{"compound": "MoCdLa2O6", "space_group": "R-3", "method": "PBEsol", "density of states within about 0.2 eV of the Fermi energy [states/eV per atom]": 0.389, "near-E_F spin polarization [%]": 99.97, "largest single-site spin moment (m_max) [μ_B]": 0.936}